Compound & Case & Method & Remark & Result \\
\hline
porous organosilicate glass (SiCOH) with two methyl groups to three Si (modelled as Si27C18O45H54) & reaction Si-O + CH3OH → Si-OCH3 + H-O of one molecule with one Si-O bond, at one 1.61 Å bond picked for a low transition state, with the attacked Si bonded to 4 O, and the leaving O to 2 Si at an angle of 148° to the bond, before the molecule comes & r²SCAN+rVV10 & the glass is a bond-switching model & Bader charge on the attacked Si atom 3.27 e; Bader charge of the leaving oxygen -1.64 e \\
amorphous SiO2 with one OH group to six Si (modelled as Si36O75H6) & reaction Si-O + HBr → Si-Br + H-O of one molecule with one Si-O bond, at one 1.59 Å bond picked as typical, with the attacked Si bonded to 4 O, and the leaving O to 2 Si at an angle of 172° to the bond, in the product & r²SCAN+rVV10 & the glass is a bond-switching model; the attacked bond doesn't fully break & Bader charge on the attacked Si atom 3.18 e; Bader charge of the leaving oxygen -1.53 e; Bader charge of the molecule-derived Br -0.66 e; transferred-H Bader charge 0.69 e \\
amorphous SiO2 of low density & reaction Si-O + NH3 → Si-NH2 + H-O of one molecule with one Si-O bond, at one 1.63 Å bond picked for a low transition state, with the attacked Si bonded to 4 O, and the leaving O to 2 Si at an angle of 125° to the bond, before the molecule comes & r²SCAN+rVV10 & the glass is a bond-switching model & Bader charge on the attacked Si atom 3.26 e; Bader charge of the leaving oxygen -1.63 e \\
H12Si108 model of a-Si:H with 10% H & reaction Si-H + NH3 → Si-NH2 + H2 of one molecule with one Si-H bond, at one 1.5 Å bond picked as typical, with the attacked Si bonded to H at 1.50, Si at 2.35, Si at 2.36 and Si at 2.36 Å, and the leaving H to 1 Si, before the molecule comes & r²SCAN+rVV10 & a learned potential made the glass & Bader charge on the attacked Si atom 0.68 e; Bader charge of the leaving hydrogen -0.63 e \\